Calculated properties

GaAlSb2 (space group Pmm2) by PET-MAD-S 1.6 (machine-learned potential) → K<sub>0</sub> 50 GPa
Cu<sub>2</sub>LaSc (space group Fm-3m) by PET-OMAD-S (machine-learned potential) → K<sub>0</sub> 72 GPa
ordered AlP<sub>0.25</sub>As<sub>0.5</sub>Sb<sub>0.25</sub> (space group R3m) by GGA-PBEsol → K<sub>0</sub> 69 GPa
CuTl<sub>5</sub>Y (space group P4/mmm) by HSEsol → K<sub>0</sub> 56 GPa
Ga<sub>2</sub>Se<sub>2</sub>SrTe<sub>2</sub> (space group Cccm) by HSE06 → K<sub>0</sub> 28 GPa
ordered K<sub>1.5</sub>Na<sub>0.5</sub>MoO<sub>4</sub> (space group P-3m1) by GGA-PBEsol → K<sub>0</sub> 28 GPa
BeBi<sub>4</sub>Si<sub>2</sub>Zn (space group I-4) by PET-MAD-S 1.6 (machine-learned potential) → K<sub>0</sub> 46 GPa
Al<sub>3</sub>AsGa<sub>2</sub>N<sub>4</sub> (space group R3m) by SevenNet-l3i5 (machine-learned potential) (remark: doubtful: it relaxed to a cell whose proportions differ from the given one's by over 8%) → K<sub>0</sub> 125 GPa
Ba2In (space group I4/mcm) by PET-MAD-S 1.6 (machine-learned potential) → K<sub>0</sub> 15 GPa
AuCs<sub>5</sub>O<sub>2</sub>Te (space group P4/mmm) by GGA-PBEsol → K<sub>0</sub> 20 GPa
LaRhSiN (space group P4/nmm) by GGA-PBEsol → K<sub>0</sub> 161 GPa
ordered Cs<sub>0.75</sub>Li<sub>0.25</sub>Br (space group Pm-3m) by GGA-PBEsol → K<sub>0</sub> 14 GPa
IrNbHf$_{2}$O$_{8}$ (space group #35) by GGA-PBEsol → K<sub>0</sub> 242 GPa
CdSn3Se4 (space group P4/mmm) by HSE06 → K<sub>0</sub> 53 GPa
YScV2O8 (space group I-4) by r²SCAN → K<sub>0</sub> 164 GPa
ScSr<sub>2</sub> (space group R-3m) by HISS → K<sub>0</sub> 17 GPa